DFT results

Within PBE, from the Fermi surface, LaRh3Ga2 (P6/mmm) is found to have an average plasma frequency of 5.06 eV.
Rb2KAlF6 (Fm-3m) was studied in r2SCAN meta-GGA, where its highest Γ-point phonon frequency without LO–TO splitting equals 579 1/cm, its position of the strongest IR band equals 579 1/cm, its relative contribution of the strongest band to the total infrared intensity equals 67 %, its maximum IR mode intensity equals 1427 km/mol per formula unit and its volume-normalized sum of all IR mode intensities equals 13.21 km/mol per Å³.